First-principles data

## amorphous InGaZnO4, Zn atom (neighbours O at 1.92 and 2.00 Å; nearest metal Zn at 2.74 Å; 1.84 Å from the defect) with the most spin in its sphere at an O vacancy (charge +1; the missing O was bonded to 1 Ga and 2 Zn; nearest metals Zn at 1.8 Å, Zn at 2.6 Å, Ga at 3.5 Å, Zn at 3.6 Å and Zn at 3.6 Å)
DFT (r2SCAN) results
remark: not checked against measurements; a learned potential made the glass; it may ionize in a larger cell; the isotropic part lacks core polarization; this form is never the stable one in HSE06
contact hyperfine coupling to the Zn-67 nucleus: 721 MHz
zinc-67 principal hyperfine parameter A of smallest magnitude: 712 MHz
⁶⁷Zn hyperfine coupling Ayy (intermediate-magnitude principal value): 713 MHz
largest-magnitude ⁶⁷Zn A-tensor principal component: 739 MHz

## hydroxylated MgO(111) surface (13.1 bridging OH per nm²) after adsorption of 8.7 HF per nm², 0.92 nm² cell
r2SCAN+rVV10 results
remark: a rebuilt layer, which a real surface needn't reach; from a provisional projection
mean ICOHP per H-O bond, added H with 1 O neighbors: -9.25 eV
ICOBI_avg (H–O) for added H with 1 H–O bonds: 0.76

## e + YCl3(NH3) → Cl + YCl2(NH3)+ + 2e (dissociative ionization, gas phase)
CCSD(T)//ωB97X-D3(BJ) results
remark: not checked against measurements
thermochemical threshold at 0 K: 11.31 eV

## near-interface Ga dangling bond backed by three N, Si3N4 on GaN(1-100), 0.7 Å into the GaN from interface 1, total charge 0, reaction: Ga• + H2 → Ga-H + H
LC-ωPBE results
remark: one path at one site in one model; not checked against measurements
ΔEIS vs. DB⁰ + H2(g): 0.56 eV
asymptotic reaction energy (separated reactants to separated products): 1.31 eV

## reaction CF3CH=CHF(g) → CF3CHCH(g) + F(g), parent molecule: (E)-1,3,3,3-tetrafluoropropene
r2SCAN-D4//ωB97X-D3(BJ) results
remark: not checked against measurements
bond dissociation energy at 0 K: 5.21 eV

## fragmentation of SbO into antimony and oxygen atoms in the vapor phase
B2GP-PLYP-D3(BJ)//ωB97X-D3(BJ) results
remark: not checked against measurements
bond dissociation energy at 0 K: 4.26 eV

## In-Ga-Zn oxide (amorphous, 5:1:6 metal atomic ratio), Zn atom (bonded to 4 O; 2.50 Å from the defect) at interstitial H (charge -1; as a hydroxyl; nearest metals In at 2.2 Å, Zn at 2.4 Å, Zn at 2.5 Å, In at 2.5 Å and In at 2.9 Å)
DFT (r2SCAN) results
remark: not checked against measurements; a learned potential made the glass; metals trap two of the electrons, and in HSE06 such forms are almost never as stable as charge +1; includes a lasting rearrangement of the glass; without the cell's charged background, about 0.2 eV higher per unit of positive charge; with the core hole its sign may differ
initial-state Zn 1s binding energy relative to the average for zinc in the defect-free film: 0.17 eV
change in the atom's initial-state Zn 1s binding energy on introducing the defect: 0.18 eV

## reaction of HF with Si(NH2)3–CH2SiH3 (model compound for SiCN) that cleaves the Si–C linkage in aqueous solution, 3 further explicit waters, etchant at 1 mol/L, associative path
r2SCAN-D4/SMD//B3LYP-D4 results
remark: this method missed its lab check; probably overstates the barrier, as another protonated group would leave first
largest free energy barrier at 25 °C measured from the reactants or any preceding on- or off-pathway minimum: 122.2 kJ/mol
log₁₀(k_TST/s⁻¹) per bond (25 °C, [etchant] = 1 M): -8.6

## NH3* → NH2* + H* on Hf/N-terminated HfN(100)
harmonic transition-state theory on r2SCAN+rVV10//rev-vdW-DF2 results
remark: the same calculation in rev-vdW-DF2 missed its lab check on barriers; the program warned about an electronic state
log10(kf/s⁻¹) at 200 °C: 3.0
log10(kf/s⁻¹) at 300 °C: 4.5
log10(kf/s⁻¹) at 400 °C: 5.6
log10 of the site-normalized backward rate constant in s⁻¹ at unit coverages, 300 °C: -2.1
log10 of the reactive sticking coefficient at 300 °C: -0.9

## H2 on (010)-oriented ScSi with a mixed Sc/Si terminating layer (crystal axes chosen so that c < a < b)
rev-vdW-DF2 results
shortest H-Sc distance (adsorbate H, surface Sc): 2.28 Å
H-H bond length of the adsorbed species: 0.78 Å

## TaC (Fm-3m), interstitial Cl, most stable site, Cl takes a site of C and pushes that atom out, Cl next to 6 C and 6 Ta, host C displaced off the lattice sites
DFT (r2SCAN) results
Cl Bader charge: -0.83 e
V_Bader(Cl): 14.7 Å^3

## amorphous silicon oxycarbide with 9% C and no H (modelled as Si42C10O64), one Ar atom, at one cell's bottleneck, in a ring of 10 Si, 1 C and 9 O atoms, centred 2.33 Å from the nearest atom of the undisturbed glass, closest contact Ar to O 2.57 Å
r2SCAN on r2SCAN+rVV10 geometries results
remark: not checked against measurements; the glass is a bond-switching model
activation energy of permeability (peak of the lowest-barrier path across the glass, gas-phase reference): 1.12 eV
diffusion energy barrier ΔE_diff (top of the easiest pathway through the glass, with the lowest-energy site as zero): 1.21 eV

## clean Ru(0001) surface, S atom (bonded to H and C, and to 2 Ru of the surface) of intact adsorbed BuSH, coverage 0.99 per nm²
RPBE ΔSCF on r2SCAN+rVV10 geometries results
remark: its lab check passed, but had no case like this; at best metastable, as a reacted form is lower
S 2p3/2 core-level binding energy (CLBE, Fermi-level reference, aligned to one measured peak): 163.99 eV

## gaseous CoF(CO)⁻, doublet, anion of: carbonylfluorocobalt
ωB97X-D3(BJ) results
Hirshfeld charge on Co: -0.15 e
Hirshfeld charge on F: -0.44 e
Hirshfeld fragment charge of CO: -0.41 e
unpaired spin population on cobalt from Hirshfeld analysis: 1.38
unpaired spin population on fluorine from Hirshfeld analysis: 0.02
carbonyl ligand Hirshfeld spin population: -0.41

## fourth intermediate in the aqueous cleavage of the Si-N bond of Si(NH2)2(OH)-NHSiH3 (a cluster model of silicon nitride) by H2F3⁻, 3 further explicit waters, etchant at 1 mol/L, associative path; at this point: adduct
ωB97M-V/SMD//B3LYP-D4 results
Wiberg bond index of the Si–N bond to the leaving group: 0.45
IAO partial charge of the central Si: 1.85 e
IAO charge on the leaving N: -0.97 e

## the reaction Ir(EtCp)(cod)* → Ir(cod)* + (EtCp)* on Ir(211), cod: 1,5-cyclooctadiene
harmonic transition-state theory on rev-vdW-DF2 results
remark: this method missed its lab check on barriers
log10(kf/s⁻¹) at 200 °C: 8.0
log10(kf/s⁻¹) at 300 °C: 9.0
log10(kf/s⁻¹) at 400 °C: 9.7
log10 of the site-normalized backward rate constant in s⁻¹ at unit coverages, 300 °C: -7.1
log10 of the reactive sticking coefficient at 300 °C: 0.0

## gas-phase reaction Ge(OEt)4 → Ge(OEt)3 + OEt
a collision-limit estimate on PBE0-D3(BJ) results
remark: not checked against measurements
log10 of an upper bound on the high-pressure rate constant in s⁻¹ at 200 °C: -18.2
log10 of an upper bound on the high-pressure rate constant in s⁻¹ at 300 °C: -11.3
log10 of an upper bound on the high-pressure rate constant in s⁻¹ at 400 °C: -6.5

## isolated neutral Na–Te atom pair, lowest electronic state found, relative to the separate atoms
scalar-relativistic CCSD(T) results
remark: not checked against measurements
two-body interaction energy at 1.3 Å separation: 28.02 eV
two-body interaction energy at 1.4 Å separation: 19.29 eV
two-body interaction energy at 1.5 Å separation: 13.38 eV
two-body interaction energy at 1.6 Å separation: 9.220 eV
two-body interaction energy at 1.8 Å separation: 3.956 eV
two-body interaction energy at 2 Å separation: 1.091 eV

## Mo self-diffusion along the coincidence interface of Mo(110) with Ti(0001), matched at 15:14 surface cells, rotated by 0.4°, Ti strained by 1.4% and -0.6%
DFT (r2SCAN) results
remark: this method missed its lab check; an idealized interface; may depend on the cell's width; metastable, as the host can rebuild around the defect; the interface's composition is only metastable; not relaxed in its magnetic state
formation energy of the Mo self-interstitial atom (SIA): -0.82 eV

## In-Ga-Zn oxide (amorphous, 1:3:2 metal atomic ratio), O atom (bonded to 1 In, 2 Ga and 1 Zn; 3.14 Å from the defect) at an O vacancy (charge 0; the missing O was bonded to 1 In, 1 Ga and 1 Zn; nearest metals Zn at 1.5 Å, Ga at 1.6 Å, In at 2.5 Å, Ga at 3.1 Å and Ga at 3.1 Å)
DFT (r2SCAN) results
remark: not checked against measurements; a learned potential made the glass; with the core hole its sign may differ
initial-state O 1s binding energy relative to the average for oxygen in the defect-free film: 0.22 eV
change in the atom's initial-state O 1s binding energy on introducing the defect: 0.13 eV

## Si(100)-p(2×2) (clean, buckled dimers), C atom (bonded to 3 H and N; one of 6 alike) of intact adsorbed ZrCp(NMe2)3, coverage 0.85 per nm²
r2SCAN ΔSCF on r2SCAN+rVV10 geometries results
remark: its lab check passed, but had no case like this; partly dissociated, with a bond stretched by over 18%
carbon 1s ionisation energy referred to the adsorbate-free surface's vacuum level after calibration against a single measured line: 291.27 eV

## gas-phase reaction ZrCl3(NMe2) → ZrCl2(NMe2) + Cl
a collision-limit estimate on PBE0-D3(BJ) results
remark: not checked against measurements
log10 of an upper bound on the high-pressure rate constant in s⁻¹ at 200 °C: -36.6
log10 of an upper bound on the high-pressure rate constant in s⁻¹ at 300 °C: -27.3
log10 of an upper bound on the high-pressure rate constant in s⁻¹ at 400 °C: -20.8

## amorphous In-Ga-Zn oxide (In:Ga:Zn = 4:1:1), O atom (bonded to 2 In and 2 Zn at 1.93 to 2.20 Å), defect-free, quenched sample 4
LAK on r2SCAN geometries results
remark: such values missed their lab check; a learned potential made the glass
¹⁷O quadrupolar coupling constant C_Q: 2.01 MHz

## In-Ga-Zn oxide (amorphous, 1:1:2 metal atomic ratio), O atom (bonded to 1 Ga and 3 Zn at 1.89 to 2.19 Å), defect-free, quenched sample 2
HSE06 on r2SCAN geometries results
remark: such values missed their lab check; a learned potential made the glass
¹⁷O quadrupolar coupling constant C_Q: 2.59 MHz

## a-InZnO (In:Zn = 5:1), O atom (bonded to 3 In and 1 Zn; 2.91 Å from the defect) at an O vacancy holding one H (charge +1; as H on metal; the missing O was bonded to 4 In; nearest metals In at 2.2 Å, In at 2.3 Å, In at 2.5 Å, In at 2.7 Å and Zn at 2.9 Å)
DFT (r2SCAN) results
remark: such values missed their lab check; a learned potential made the glass
¹⁷O quadrupolar coupling constant C_Q: 5.11 MHz
asymmetry parameter of the nuclear quadrupole interaction: 0.21

## e + CuF(NH2) → F + Cu(NH2)+ + 2e (dissociative ionization, gas phase)
r2SCAN-D4//ωB97X-D3(BJ) results
remark: not checked against measurements; the double hybrid and the other functionals disagree
thermochemical threshold at 0 K: 12.63 eV

## amorphous SiO2 with 4.1 OH/nm², reaction O-H* + HfCp(NMe2)3 → O-Hf(C5H5)(NMe2)2* + HNMe2 (HfCp(NMe2)3 = (cyclopentadienyl)tris(dimethylamido)hafnium) at a full inhibitor layer of 1,2,4-triazole (bound by triazole + OH* → C2H2N3* + H2O; 3.4 per nm²), less one molecule per cell,, 1.45 nm² cell
ωB97M-V//r2SCAN+rVV10 results
remark: not checked against measurements; one patch of a glass that a learned potential made; the slab has a lower form
reaction energy from the separated reactants to the adsorbed products: -2.04 eV
reaction energy from the separated reactants to the separated products: -1.02 eV

## adsorbed CH3C(CH2)(CH3)N on ε-TaN(10-11) (N termination)
optB88-vdW//rev-vdW-DF2 results
remark: the same calculation in rev-vdW-DF2 missed its lab check
formation energy referenced to gas-phase CH4, NH3 and H2: 0.86 eV

## AlN(10-10) fully covered with Al–NH2 and N–H groups (one adsorbate per top-layer Al or N), band of the N-H stretch of weakly hydrogen-bonded NH bonded to three Al (2 modes per cell) at the reacting site before the step N-H* + HfCl4 → N-HfCl3* + HCl, 0.9 nm² cell
rev-vdW-DF2 results
harmonic freq. (intensity-weighted avg.): 3170 cm⁻¹

## aqueous cleavage of the Si-H bond of SiH-H on an edge of a ten-atom cage cut from silicon and capped with H, as on a (100) face (a cluster model of silicon) by water, 3 further explicit waters, in pure water, direct path with no adduct
B3LYP-D4/C-PCM results
remark: this method missed its lab check
free energy rise between the two structures that determine the ωB97M-V barrier (25 °C): 149.7 kJ/mol

## amorphous Si3N4 with 4.3 NH2 and 4.3 NH per nm², reaction N-H* + HfCp(NMe2)3 → N-Hf(C5H5)(NMe2)2* + HNMe2 (HfCp(NMe2)3 = (cyclopentadienyl)tris(dimethylamido)hafnium) at a full inhibitor layer of benzotriazole (bound by benzotriazole + NH2* → C6H4N3* + NH3; 3.4 per nm²), less one molecule per cell,, 1.16 nm² cell
rev-vdW-DF2//r2SCAN+rVV10 results
remark: not checked against measurements; its edge-sharing tetrahedra may be unusually reactive; one patch of a glass that a learned potential made; the slab has a lower form
transition-state level, with the zero of energy at the separated reactants: 0.89 eV
Ea from the adsorbed state: 1.70 eV
transition-state destabilization by the inhibitor (positive if raised), inhibited minus uninhibited surface at their respective best sites: 1.19 eV
reaction energy from the separated reactants to the adsorbed products: 0.83 eV
reaction energy from the separated reactants to the separated products: 0.56 eV

## gaseous InMe2(CF3), name: dimethyl(trifluoromethyl)indium
ωB97M-V//ωB97X-D3(BJ) results
remark: not checked against measurements
vertical IP: 9.83 eV
IE_ad: 8.53 eV
vertical electron affinity (VEA): 0.07 eV
EA_adiab: 0.93 eV
VDE (anion): 1.80 eV